| compound | case | method | remark | vertical photoionization energy for hole emission from charge state +2 [eV] |
|---|---|---|---|---|
| monoclinic hafnium dioxide | manganese at the hafnium position, net spin 5 μB at charge +2 and 4 μB at charge +1 | HSE06 | the spin is unsure; the host also self-traps holes; such energies were too low in their lab check | 1.29 |